First-principles data

[DFT-HSE06] Ti3WAl2C2 in #156, (11-20)-oriented surface, 4.5-Å-thick slab (remark: doubtful: it includes the strain energy of another functional's geometry): surface energy γ = 2.75 J m-2
[OFR2] Cd7HgS7Se in Cm, neutral Cd vacancy (site 2 of 5), 32-atom cell, from the pure elements (remark: doubtful: it includes the strain energy of another functional's geometry): ΔEf = 4.06 eV